Relaxed structures from a DFT study of a Ge dangling bond (backed by two Ge and one O) near the interface of HfO2 on Ge(001)

They can include metastable forms and reference structures, such as a clean host or a free molecule. Learned potentials proposed many of the starting structures, and made any amorphous part.

A reaction's end (Ge88H4Hf37O86), relaxed in r2SCAN:
215
Lattice="11.3521 0 0 0 11.3521 0 -0.0988 -0.4446 27.7928" pbc="T T T"
Ge 11.143 8.751 0.053
Ge 0.416 2.481 0.489
Ge 8.215 5.563 0.534
Ge 5.9 7.978 0.505
Ge 2.65 0.016 0.642
Ge 8.74 0.046 0.628
Ge 5.146 3.246 0.674
Ge 3.356 5.044 0.69
Ge 9.91 7.123 1.617
Ge 7.107 9.832 1.716
Ge 4.214 1.375 1.927
Ge 1.208 9.81 1.886
Ge 10.105 1.426 2.036
Ge 1.499 4.121 1.959
Ge 6.974 4.128 2.031
Ge 4.247 6.93 1.973
Ge 11.293 5.642 3.133
Ge 8.523 8.43 3.216
Ge 2.772 8.454 3.24
Ge 5.678 11.238 3.207
Ge 8.525 2.773 3.35
Ge 2.812 2.692 3.451
Ge 5.682 5.619 3.472
Ge 0.034 11.26 3.456
Ge 1.38 6.987 4.648
Ge 7.103 1.273 4.689
Ge 9.944 4.251 4.707
Ge 4.242 9.849 4.677
Ge 9.89 9.823 4.739
Ge 4.242 4.152 4.803
Ge 7.123 7.084 4.766
Ge 1.418 1.321 4.88
Ge 5.698 2.71 6.136
Ge 2.791 5.595 6.127
Ge -0.016 8.393 6.111
Ge 11.326 2.799 6.181
Ge 8.526 5.642 6.163
Ge 5.656 8.462 6.154
Ge 2.87 11.238 6.199
Ge 8.489 11.245 6.153
Ge 7.099 4.167 7.542
Ge 4.211 7.015 7.544
Ge 4.296 1.323 7.601
Ge 9.896 1.339 7.566
Ge 1.416 4.202 7.597
Ge 9.945 7.025 7.607
Ge 1.401 9.801 7.551
Ge 7.085 9.857 7.595
Ge -0.021 -0.113 8.949
Ge 5.637 5.577 8.94
Ge 5.696 -0.092 9.029
Ge 2.857 2.766 8.986
Ge 8.51 2.78 8.994
Ge 0 5.601 9.02
Ge 2.792 8.397 8.997
Ge 8.53 8.464 9.016
Ge 1.406 1.312 10.329
Ge 7.068 7.002 10.332
Ge 7.115 1.353 10.421
Ge 4.245 4.199 10.446
Ge 9.966 4.162 10.428
Ge 4.227 9.821 10.374
Ge 1.366 7.025 10.477
Ge 9.953 9.875 10.486
Ge 2.803 -0.093 11.745
Ge 8.528 5.653 11.75
Ge 0.034 2.674 11.813
Ge 5.689 2.752 11.831
Ge 5.627 8.371 11.758
Ge 8.578 0.018 11.883
Ge 2.744 5.564 11.874
Ge 0 8.455 11.972
Ge 7.05 9.898 13.07
Ge 4.162 1.35 13.166
Ge 7.289 4.079 13.152
Ge 4.191 6.968 13.238
Ge 1.326 4.134 13.303
Ge 9.894 6.987 13.349
Ge 1.485 9.919 13.332
Ge 10.046 1.341 13.419
Ge 5.89 5.627 14.305
Ge 5.502 -0.195 14.44
Ge 10.821 5.089 14.545
Ge 8.186 8.347 14.541
Ge 9.131 3.281 14.63
Ge 3.179 8.726 14.632
Ge 2.627 2.536 14.673
O 6.756 7.21 14.713
Ge 0.268 0.074 14.89
O 4.383 9.983 15.251
O 1.485 1.331 15.525
H 6.309 0.47 15.573
O 5.83 5.188 16.026
H 11.27 5.356 15.968
O 3.526 2.84 16.128
O 2.563 8.455 16.233
O 8.735 2.998 16.348
O 7.987 8.795 16.257
O 10.884 10.78 16.323
O 2.98 5.63 16.362
O 8.445 5.922 16.685
Hf 6.556 7.102 16.859
O -0.024 7.912 17.038
O 4.929 8.041 17.217
O 4.299 0.522 17.329
Hf 1.812 6.9 17.433
O 8.05 0.494 17.482
O 5.768 3.013 17.506
Hf 7.482 4.169 17.476
Hf 3.969 4.401 17.544
Hf 3.99 9.789 17.572
O 2.058 10.643 17.55
Hf 2.404 1.313 17.686
Hf 6.175 1.085 17.949
O 0.235 5.651 17.936
Hf 0.224 9.714 18.029
O 2.182 3.33 18.109
Hf 8.145 9.814 18.141
Hf 9.802 6.723 18.21
O 6.085 10.26 18.197
O 5.814 5.607 18.374
Hf 9.705 1.559 18.488
O 7.585 7.699 18.53
O 0.479 1.208 18.558
O 9.842 10.897 18.804
O 2.787 5.678 18.898
O 1.86 8.331 18.898
O 9.839 8.62 18.887
O 8.022 2.71 18.991
O 10.442 3.475 18.975
O 8.3 5.248 18.98
Hf 0.886 4.272 19.289
O 3.941 9.887 19.593
O 2.865 1.126 19.736
O 5.741 0.957 19.856
O 4.23 3.761 19.859
Hf 6.758 6.431 19.937
O 0.542 10.207 20.069
O 7.749 10.162 20.121
O 10.218 6.121 20.192
Hf 9.05 4.022 20.472
O 5.933 8.15 20.52
Hf 0.976 0.859 20.626
O 10.075 1.363 20.587
Hf 5.748 10.226 20.586
O 1.24 2.871 20.827
Hf 2.405 9.094 20.754
Hf 4.413 2.082 20.867
Hf 3.388 5.428 20.854
Hf 9.604 10.357 20.912
O 1.237 5.438 21.016
O 7.835 5.44 21.348
O 3.33 7.355 21.337
O 5.351 5.777 21.489
O 10.447 3.907 21.928
Hf 10.973 6.742 21.945
O 9.531 8.553 21.9
O 2.01 10.849 21.983
O 8.052 3.01 22.052
O 0.89 8.326 22.146
O 4.163 9.547 22.057
O 5.438 0.317 22.226
O 8.365 0.137 22.297
O 10.888 -0.136 22.359
Hf 5.144 7.76 22.418
O 3.21 1.749 22.458
O 5.339 3.139 22.473
O 3.039 4.384 22.544
Hf 1.014 3.871 22.623
Hf 9.672 1.836 22.728
O 6.734 9.23 22.713
Hf 6.759 4.495 22.764
Hf 3.647 -0.107 23.268
O 0.345 2.053 23.423
O 9.546 6.419 23.374
O 6.745 6.714 23.398
Hf 0.603 9.895 23.449
O 0.672 5.717 23.52
Hf 8.377 8.191 23.639
Hf 6.889 -0.139 23.689
Hf 3.887 3.186 23.965
O 2.451 9.886 24.321
O 9.523 3.377 24.435
O 4.532 7.479 24.351
O 10.332 9.061 24.426
O 9.162 0.946 24.562
O 5.023 10.44 24.64
O 6.639 1.657 24.711
O 1.886 3.68 24.689
O 7.366 4.542 24.724
O 4.88 4.727 24.772
O 3.131 1.386 24.901
O 7.954 9.866 24.871
O 0.259 -0.129 25.124
Hf 9.352 5.351 25.084
Hf 1.151 1.696 25.265
Hf 6.073 6.302 25.313
Hf 1.456 5.633 25.428
O 8.129 6.985 25.468
Hf 3.855 9.037 25.538
Hf 8.189 2.44 25.627
Hf 9.688 10.629 25.578
O 2.109 7.602 25.71
O 11.042 5.652 26.146
H 1.391 8.056 26.199
O 11.223 2.49 26.645
O 5.266 7.852 26.647
O 8.614 4.132 26.933
O 2.651 5.058 26.926
O 8.464 0.641 26.963
H 5.519 2.437 27.043
O 3.357 9.957 27.229
O 9.814 9.815 27.529
O 1.564 0.867 27.58
O 6.694 6.062 27.602

A reaction's end (Ge88H4Hf37O86), relaxed in r2SCAN:
215
Lattice="11.3521 0 0 0 11.3521 0 -0.0988 -0.4446 27.7928" pbc="T T T"
Ge 0.458 2.512 0.535
Ge 8.208 5.564 0.534
Ge 5.892 7.977 0.501
Ge 2.64 0.012 0.626
Ge 8.736 0.047 0.624
Ge 5.14 3.231 0.686
Ge 3.356 5.025 0.73
Ge 9.924 7.116 1.616
Ge 7.104 9.826 1.712
Ge 1.197 9.78 1.834
Ge 4.199 1.363 1.933
Ge 10.107 1.429 2.025
Ge 1.524 4.118 2.037
Ge 6.973 4.12 2.027
Ge 4.251 6.927 1.978
Ge 11.28 5.634 3.156
Ge 2.761 8.448 3.225
Ge 8.521 8.415 3.211
Ge 5.672 11.227 3.204
Ge 8.524 2.767 3.349
Ge 0.036 11.237 3.423
Ge 2.831 2.669 3.493
Ge 5.684 5.609 3.474
Ge 7.101 1.264 4.685
Ge 9.94 4.234 4.719
Ge 1.38 6.984 4.65
Ge 4.235 9.835 4.672
Ge 9.89 9.815 4.728
Ge 4.254 4.147 4.821
Ge 7.123 7.075 4.766
Ge 1.409 1.288 4.879
Ge 5.708 2.701 6.145
Ge 2.791 5.591 6.13
Ge -0.017 8.39 6.11
Ge 8.489 11.236 6.146
Ge 11.324 2.776 6.181
Ge 8.524 5.633 6.167
Ge 5.652 8.451 6.15
Ge 2.869 11.221 6.203
Ge 7.104 4.16 7.55
Ge 4.211 7.008 7.548
Ge 4.295 1.314 7.6
Ge 9.894 1.326 7.569
Ge 1.416 4.189 7.591
Ge 9.946 7.019 7.605
Ge 1.4 9.79 7.556
Ge 7.084 9.848 7.589
Ge 5.638 5.569 8.942
Ge -0.02 -0.122 8.951
Ge 5.696 -0.101 9.026
Ge 2.858 2.758 8.984
Ge 8.513 2.772 8.997
Ge 0.002 5.592 9.016
Ge 2.792 8.388 9.001
Ge 8.529 8.458 9.012
Ge 1.407 1.306 10.329
Ge 7.069 6.997 10.33
Ge 7.115 1.346 10.419
Ge 4.245 4.192 10.445
Ge 9.97 4.155 10.428
Ge 4.226 9.816 10.375
Ge 1.367 7.015 10.477
Ge 9.954 9.867 10.485
Ge 2.803 -0.096 11.748
Ge 8.532 5.649 11.747
Ge 0.037 2.667 11.815
Ge 5.689 2.746 11.829
Ge 5.628 8.366 11.754
Ge 8.581 0.014 11.879
Ge 2.745 5.557 11.875
Ge 0.002 8.448 11.971
Ge 7.292 4.074 13.145
Ge 7.051 9.896 13.061
Ge 4.163 1.349 13.169
Ge 4.193 6.963 13.235
Ge 1.328 4.128 13.304
Ge 9.897 6.983 13.348
Ge 1.484 9.914 13.336
Ge 10.046 1.334 13.419
Ge 5.897 5.624 14.298
Ge 5.509 -0.197 14.434
Ge 10.822 5.084 14.543
Ge 8.19 8.35 14.532
Ge 9.132 3.277 14.623
Ge 3.184 8.722 14.63
Ge 2.626 2.533 14.679
O 6.76 7.212 14.699
Ge 0.265 0.069 14.897
O 4.388 9.982 15.244
O 1.482 1.329 15.528
H 6.319 0.465 15.567
O 5.845 5.189 16.019
H 11.273 5.345 15.967
O 3.514 2.837 16.14
O 2.577 8.457 16.235
O 7.981 8.806 16.244
O 8.737 3.001 16.342
O 10.88 10.783 16.333
O 2.995 5.63 16.373
O 8.456 5.929 16.671
Hf 6.561 7.108 16.844
O -0.002 7.908 17.023
O 4.936 8.043 17.214
O 4.301 0.528 17.325
Hf 1.822 6.903 17.437
O 8.057 0.5 17.479
O 5.772 3.019 17.501
Hf 7.489 4.175 17.468
O 2.062 10.646 17.548
Hf 3.971 4.396 17.556
Hf 3.996 9.794 17.562
Hf 2.406 1.315 17.689
Hf 6.178 1.09 17.941
O 0.249 5.646 17.933
Hf 0.228 9.712 18.035
O 2.185 3.331 18.127
Hf 8.153 9.819 18.135
Hf 9.818 6.72 18.187
O 6.087 10.268 18.189
O 5.825 5.608 18.366
Hf 9.71 1.563 18.488
O 7.589 7.707 18.513
O 0.481 1.206 18.563
O 9.839 8.621 18.838
O 9.838 10.905 18.826
O 2.786 5.676 18.911
O 1.853 8.331 18.905
O 8.032 2.721 18.984
O 10.46 3.478 18.976
O 8.321 5.254 18.965
Hf 0.897 4.284 19.306
O 3.936 9.89 19.581
O 2.868 1.132 19.744
O 5.742 0.969 19.847
O 4.237 3.762 19.867
Hf 6.771 6.447 19.916
O 0.546 10.211 20.072
O 7.743 10.17 20.114
O 10.241 6.136 20.184
Hf 9.072 4.029 20.463
O 5.938 8.161 20.498
Hf 0.978 0.863 20.625
O 10.065 1.383 20.592
Hf 5.742 10.24 20.569
Hf 2.405 9.104 20.756
Hf 4.416 2.08 20.881
O 1.24 2.877 20.852
Hf 3.401 5.432 20.864
Hf 9.577 10.404 20.935
O 1.245 5.451 21.045
O 7.856 5.46 21.322
O 3.336 7.361 21.339
O 5.368 5.786 21.473
O 10.453 3.93 21.944
Hf 10.992 6.744 21.943
O 9.533 8.581 21.897
O 8.055 3.029 22.039
O 4.161 9.555 22.043
O 2.006 10.855 21.982
O 5.43 0.33 22.209
O 0.89 8.336 22.157
O 8.354 0.149 22.31
O 10.892 -0.092 22.369
Hf 5.159 7.777 22.398
O 3.223 1.759 22.483
O 5.345 3.165 22.474
O 3.055 4.403 22.559
Hf 9.666 1.849 22.742
Hf 1.028 3.885 22.651
Hf 6.766 4.521 22.719
O 6.742 9.244 22.687
Hf 3.648 -0.118 23.286
O 9.542 6.429 23.362
O 6.769 6.722 23.375
O 0.329 2.096 23.479
Hf 0.592 9.913 23.454
O 0.648 5.727 23.57
Hf 8.373 8.215 23.617
Hf 6.832 -0.158 23.707
Hf 3.907 3.183 23.984
O 4.601 7.503 24.324
O 2.415 9.915 24.328
O 9.476 3.366 24.441
O 10.318 9.081 24.421
O 9.118 0.956 24.571
O 5.005 10.42 24.605
O 6.576 1.666 24.716
O 1.944 3.692 24.681
O 7.347 4.562 24.695
O 4.838 4.753 24.84
O 3.134 1.389 24.924
O 7.934 9.861 24.871
Hf 9.278 5.34 25.022
O 0.23 -0.08 25.143
Hf 1.182 1.722 25.297
Hf 6.055 6.33 25.302
Hf 1.616 5.716 25.407
O 8.137 6.984 25.463
Hf 8.13 2.42 25.632
Hf 3.715 8.933 25.56
Hf 9.67 10.637 25.572
O 2.23 7.522 25.654
O 11.07 5.336 26.202
H 11.113 4.415 26.583
O -0.013 2.685 26.708
O 5.235 7.835 26.651
O 8.601 4.136 26.917
O 8.446 0.664 26.968
H 5.502 2.428 27.049
O 2.562 4.979 26.984
O 3.378 9.98 27.225
O 9.801 9.823 27.512
O 1.541 0.878 27.567
O 6.699 6.071 27.598
Ge 11.046 8.278 27.756

A reaction's end (Ge88H4Hf37O86), relaxed in r2SCAN:
215
Lattice="11.3521 0 0 0 11.3521 0 -0.0988 -0.4446 27.7928" pbc="T T T"
Ge 11.074 8.847 0.403
Ge 0.415 2.487 0.48
Ge 8.195 5.54 0.519
Ge 5.888 7.972 0.49
Ge 8.746 0.036 0.65
Ge 2.713 0.066 0.596
Ge 5.155 3.255 0.666
Ge 3.346 5.032 0.666
Ge 9.851 7.061 1.654
Ge 7.097 9.822 1.706
Ge 4.237 1.395 1.941
Ge 1.317 9.924 1.938
Ge 10.111 1.434 2.039
Ge 1.503 4.118 1.956
Ge 6.972 4.125 2.044
Ge 4.24 6.92 1.954
Ge 11.313 5.635 3.148
Ge 8.505 8.44 3.231
Ge 5.688 11.238 3.207
Ge 2.787 8.435 3.252
Ge 8.527 2.77 3.356
Ge 2.811 2.696 3.455
Ge 5.67 5.62 3.469
Ge 0.022 11.283 3.484
Ge 7.103 1.275 4.696
Ge 9.937 4.252 4.712
Ge 1.379 6.993 4.663
Ge 4.247 9.857 4.68
Ge 4.24 4.153 4.808
Ge 7.113 7.076 4.768
Ge 9.89 9.82 4.75
Ge 1.427 1.331 4.895
Ge 5.697 2.712 6.141
Ge 2.793 5.597 6.134
Ge -0.017 8.396 6.125
Ge 11.326 2.806 6.187
Ge 8.523 5.644 6.168
Ge 5.656 8.466 6.156
Ge 2.873 11.239 6.208
Ge 8.489 11.25 6.159
Ge 7.097 4.168 7.547
Ge 4.212 7.019 7.548
Ge 4.297 1.327 7.608
Ge 9.896 1.344 7.571
Ge 1.416 4.207 7.602
Ge 9.942 7.025 7.613
Ge 1.402 9.804 7.559
Ge 7.084 9.862 7.598
Ge 5.637 5.58 8.944
Ge -0.02 -0.108 8.954
Ge 5.694 -0.091 9.034
Ge 2.855 2.768 8.989
Ge 8.509 2.784 8.999
Ge -0.001 5.603 9.026
Ge 2.792 8.399 9.002
Ge 8.527 8.469 9.017
Ge 1.406 1.316 10.334
Ge 7.067 7.007 10.333
Ge 7.114 1.355 10.423
Ge 4.241 4.203 10.446
Ge 9.965 4.164 10.433
Ge 4.226 9.823 10.38
Ge 1.365 7.028 10.481
Ge 9.952 9.878 10.487
Ge 8.529 5.66 11.748
Ge 2.8 -0.09 11.75
Ge 0.033 2.676 11.818
Ge 5.683 2.754 11.828
Ge 5.626 8.373 11.76
Ge 8.578 0.021 11.884
Ge 2.741 5.566 11.878
Ge -0.002 8.459 11.976
Ge 7.285 4.084 13.138
Ge 7.05 9.901 13.069
Ge 4.158 1.357 13.168
Ge 4.191 6.968 13.238
Ge 1.323 4.136 13.309
Ge 1.481 9.923 13.339
Ge 10.046 1.34 13.421
Ge 9.892 6.99 13.354
Ge 5.892 5.628 14.301
Ge 5.504 -0.187 14.436
Ge 10.814 5.088 14.548
Ge 8.184 8.351 14.543
Ge 9.121 3.283 14.613
Ge 3.181 8.727 14.629
Ge 2.621 2.539 14.68
O 6.757 7.211 14.701
Ge 0.265 0.077 14.905
O 4.38 9.991 15.235
O 1.478 1.338 15.526
H 6.315 0.473 15.566
O 5.834 5.184 16.015
H 11.262 5.344 15.975
O 3.536 2.846 16.116
O 2.57 8.454 16.226
O 8.708 2.996 16.319
O 7.981 8.799 16.251
O 10.874 10.789 16.334
O 2.983 5.629 16.353
O 8.446 5.917 16.669
Hf 6.557 7.1 16.856
O -0.011 7.906 17.018
O 4.934 8.05 17.193
O 4.303 0.528 17.33
Hf 1.81 6.897 17.427
O 8.06 0.486 17.482
O 5.763 3.013 17.5
Hf 7.475 4.164 17.468
Hf 3.964 4.396 17.542
O 2.058 10.64 17.534
Hf 3.996 9.796 17.562
Hf 2.403 1.303 17.715
O 0.235 5.639 17.92
Hf 6.185 1.088 17.955
Hf 0.226 9.705 18.039
O 2.177 3.326 18.099
Hf 9.803 6.71 18.192
Hf 8.148 9.81 18.151
O 6.084 10.264 18.189
O 5.812 5.608 18.361
Hf 9.711 1.544 18.5
O 7.581 7.694 18.522
O 0.476 1.201 18.57
O 9.835 8.611 18.839
O 9.837 10.89 18.838
O 2.783 5.671 18.889
O 1.851 8.325 18.893
O 8.012 2.696 18.975
O 10.435 3.468 18.965
O 8.297 5.239 18.968
Hf 0.881 4.263 19.288
O 3.934 9.881 19.577
O 2.863 1.118 19.748
O 5.735 0.959 19.855
O 4.228 3.753 19.857
Hf 6.757 6.425 19.932
O 0.565 10.211 20.061
O 7.732 10.174 20.127
O 10.21 6.131 20.174
Hf 9.043 4.012 20.467
O 5.944 8.152 20.508
O 10.06 1.368 20.6
Hf 5.729 10.231 20.577
Hf 0.976 0.855 20.66
O 1.24 2.874 20.821
Hf 3.387 5.428 20.845
Hf 2.403 9.096 20.752
Hf 4.413 2.08 20.886
O 1.23 5.445 21.007
Hf 9.567 10.39 20.951
O 7.828 5.423 21.337
O 3.332 7.353 21.329
O 5.35 5.774 21.475
O 10.442 3.92 21.91
Hf 10.97 6.746 21.929
O 9.532 8.574 21.898
O 4.166 9.544 22.041
O 2.01 10.841 21.985
O 8.05 3.005 22.057
O 0.889 8.32 22.134
O 5.426 0.318 22.217
O 10.897 -0.135 22.36
O 8.363 0.136 22.351
Hf 5.153 7.756 22.402
O 3.208 1.747 22.472
O 5.334 3.137 22.485
O 3.032 4.391 22.531
Hf 1.005 3.893 22.623
Hf 9.664 1.834 22.733
O 6.742 9.216 22.716
Hf 6.76 4.488 22.772
Hf 3.646 -0.124 23.292
O 0.352 2.048 23.383
O 9.532 6.439 23.351
O 6.766 6.696 23.374
Hf 0.597 9.878 23.45
O 0.636 5.726 23.523
Hf 8.378 8.205 23.637
Hf 6.807 -0.183 23.729
Hf 3.856 3.201 23.966
O 4.596 7.486 24.33
O 2.434 9.873 24.304
O 9.562 3.405 24.423
O 10.327 9.06 24.433
O 9.275 0.978 24.607
O 5.003 10.427 24.617
O 6.711 1.632 24.732
O 1.869 3.693 24.663
O 7.394 4.535 24.731
O 4.9 4.724 24.755
O 3.109 1.396 24.916
O 7.968 9.884 24.886
O 0.286 -0.139 25.132
Hf 9.382 5.384 25.06
Hf 1.134 1.723 25.23
Hf 6.086 6.306 25.289
Hf 1.454 5.734 25.437
O 8.129 6.999 25.463
Hf 8.25 2.454 25.62
Hf 3.683 8.879 25.555
Hf 9.71 10.634 25.583
O 2.184 7.531 25.687
O 11.008 5.741 26.165
O 11.192 2.474 26.647
O 5.243 7.817 26.646
O 2.617 4.956 26.904
H 0.292 8.056 26.875
O 8.5 0.599 26.98
H 5.532 2.418 27.046
O 8.638 4.12 26.951
O 3.394 9.952 27.239
O 1.575 0.888 27.583
O 6.703 6.06 27.608
O 9.854 9.784 27.579

A reaction's end (Ge88H4Hf37O86), relaxed in r2SCAN:
215
Lattice="11.3521 0 0 0 11.3521 0 -0.0988 -0.4446 27.7928" pbc="T T T"
Ge 11.166 8.742 0.02
Ge 0.427 2.477 0.492
Ge 8.225 5.577 0.545
Ge 5.881 7.967 0.513
Ge 2.661 0.011 0.634
Ge 8.731 0.041 0.647
Ge 5.14 3.246 0.676
Ge 3.336 5.036 0.698
Ge 9.931 7.125 1.624
Ge 7.092 9.822 1.719
Ge 4.212 1.373 1.93
Ge 1.222 9.798 1.87
Ge 10.104 1.429 2.037
Ge 1.497 4.107 1.983
Ge 6.976 4.126 2.024
Ge 4.24 6.916 1.984
Ge 11.286 5.63 3.145
Ge 2.772 8.447 3.244
Ge 8.522 8.42 3.215
Ge 5.673 11.233 3.21
Ge 8.523 2.772 3.353
Ge 0.033 11.244 3.441
Ge 2.814 2.678 3.464
Ge 5.683 5.606 3.475
Ge 7.103 1.267 4.689
Ge 9.942 4.241 4.717
Ge 1.379 6.978 4.651
Ge 4.24 9.84 4.681
Ge 9.888 9.815 4.736
Ge 4.243 4.143 4.809
Ge 7.122 7.076 4.766
Ge 1.413 1.302 4.879
Ge 5.699 2.702 6.14
Ge 2.792 5.589 6.13
Ge -0.018 8.386 6.111
Ge 11.325 2.784 6.182
Ge 8.524 5.636 6.166
Ge 5.657 8.454 6.155
Ge 2.868 11.227 6.202
Ge 8.49 11.239 6.152
Ge 7.099 4.16 7.544
Ge 4.212 7.009 7.546
Ge 4.295 1.315 7.602
Ge 9.896 1.33 7.569
Ge 1.417 4.192 7.596
Ge 9.945 7.019 7.608
Ge 1.399 9.791 7.553
Ge 7.086 9.85 7.595
Ge 5.638 5.57 8.941
Ge -0.02 -0.122 8.951
Ge 5.696 -0.099 9.029
Ge 2.858 2.758 8.987
Ge 8.511 2.774 8.995
Ge 0.001 5.593 9.019
Ge 2.792 8.39 8.998
Ge 8.531 8.459 9.017
Ge 1.407 1.304 10.33
Ge 7.07 6.994 10.331
Ge 7.117 1.347 10.42
Ge 4.247 4.192 10.446
Ge 9.968 4.155 10.428
Ge 4.226 9.815 10.375
Ge 1.367 7.018 10.476
Ge 9.955 9.868 10.487
Ge 2.801 -0.1 11.749
Ge 8.532 5.647 11.75
Ge 0.036 2.666 11.814
Ge 5.692 2.747 11.83
Ge 5.629 8.366 11.755
Ge 8.581 0.014 11.881
Ge 2.746 5.558 11.872
Ge 0.002 8.447 11.973
Ge 7.053 9.893 13.064
Ge 4.166 1.345 13.164
Ge 7.294 4.072 13.152
Ge 4.193 6.962 13.233
Ge 1.328 4.129 13.301
Ge 1.482 9.912 13.34
Ge 10.047 1.333 13.421
Ge 9.896 6.982 13.35
Ge 5.896 5.624 14.297
Ge 5.509 -0.199 14.433
Ge 10.825 5.084 14.544
Ge 8.191 8.349 14.54
Ge 9.138 3.274 14.63
Ge 3.183 8.719 14.629
Ge 2.63 2.533 14.668
O 6.76 7.21 14.706
Ge 0.264 0.068 14.902
O 4.389 9.978 15.244
O 1.489 1.327 15.526
H 6.318 0.462 15.567
O 5.836 5.185 16.018
H 11.276 5.349 15.967
O 3.526 2.834 16.127
O 2.578 8.454 16.237
O 7.986 8.798 16.256
O 10.881 10.795 16.346
O 8.751 2.992 16.353
O 2.981 5.629 16.36
O 8.45 5.92 16.673
Hf 6.562 7.102 16.848
O -0.012 7.917 17.029
O 4.938 8.041 17.216
O 4.307 0.519 17.314
Hf 1.811 6.902 17.43
O 8.06 0.49 17.486
O 5.78 3.01 17.499
Hf 7.491 4.167 17.466
Hf 3.973 4.402 17.54
O 2.062 10.644 17.548
Hf 3.995 9.79 17.555
Hf 2.416 1.315 17.664
Hf 6.181 1.082 17.939
O 0.234 5.651 17.94
Hf 0.226 9.715 18.047
O 2.189 3.327 18.107
Hf 9.805 6.721 18.201
Hf 8.155 9.809 18.153
O 6.089 10.26 18.205
O 5.815 5.602 18.36
Hf 9.715 1.555 18.487
O 7.589 7.697 18.522
O 0.492 1.211 18.555
O 9.837 10.902 18.839
O 2.786 5.675 18.893
O 1.843 8.329 18.904
O 9.843 8.618 18.863
O 8.041 2.708 18.997
O 10.454 3.467 18.986
O 8.305 5.25 18.965
Hf 0.897 4.272 19.289
O 3.932 9.889 19.576
O 2.882 1.131 19.725
O 5.745 0.964 19.844
O 4.237 3.761 19.857
Hf 6.749 6.434 19.92
O 7.746 10.143 20.135
O 0.555 10.224 20.088
O 10.21 6.138 20.199
Hf 9.058 4.04 20.466
O 5.926 8.153 20.502
Hf 1.022 0.886 20.605
O 10.122 1.336 20.613
Hf 5.739 10.23 20.564
Hf 2.405 9.104 20.745
O 1.269 2.889 20.831
Hf 3.387 5.426 20.849
Hf 4.434 2.089 20.881
O 1.232 5.45 21.014
Hf 9.577 10.419 20.959
O 7.833 5.457 21.328
O 3.321 7.358 21.325
O 5.345 5.781 21.468
O 10.455 3.892 21.918
Hf 10.988 6.75 21.95
O 8.057 3.031 22.041
O 9.56 8.608 21.986
O 4.149 9.557 22.041
O 1.993 10.864 22.007
O 5.452 0.319 22.205
O 0.907 8.335 22.159
O 8.333 0.193 22.286
Hf 5.127 7.762 22.398
O 10.815 -0.172 22.477
O 3.233 1.747 22.465
O 5.339 3.16 22.48
O 3.042 4.394 22.541
Hf 1.019 3.892 22.64
Hf 9.679 1.861 22.73
Hf 6.768 4.503 22.747
O 6.721 9.208 22.702
Hf 3.684 -0.106 23.304
O 0.354 2.051 23.412
O 9.529 6.411 23.352
O 6.74 6.679 23.37
Hf 0.667 9.922 23.426
O 0.655 5.729 23.514
Hf 8.305 8.13 23.596
Hf 6.849 -0.15 23.695
Hf 3.873 3.2 23.981
O 4.604 7.499 24.334
O 2.452 9.949 24.339
O 9.538 3.42 24.428
O 9.157 1.019 24.578
O 10.484 8.879 24.619
O 5.043 10.429 24.611
O 6.621 1.655 24.696
O 1.886 3.692 24.678
O 7.35 4.514 24.721
O 4.848 4.735 24.823
O 8.111 9.873 24.753
O 3.136 1.405 24.916
O 0.232 -0.124 25.125
Hf 9.361 5.372 25.09
Hf 1.16 1.726 25.262
Hf 6.049 6.302 25.321
H 10.86 8.254 25.269
Hf 1.484 5.751 25.442
O 8.102 6.999 25.443
Hf 8.148 2.515 25.591
O 2.173 7.568 25.619
Hf 3.698 8.904 25.575
Hf 9.676 10.751 25.629
O 11.008 5.821 26.113
O 11.23 2.498 26.65
O 5.215 7.806 26.662
O 8.622 4.162 26.926
O 8.469 0.634 26.953
H 5.516 2.429 27.046
O 2.574 5.02 26.954
O 3.392 9.957 27.242
O 9.808 9.84 27.537
O 1.563 0.86 27.573
O 6.706 6.072 27.606
